PBEsol+DMFT predicts that Ni2BrCl3 (P1) (P1 order with 36% unlike pairs) has a largest paramagnetic-state d-shell local moment at long times of 1.837 Bohr magnetons and a maximum equal-time d-shell moment of 1.880 Bohr magnetons.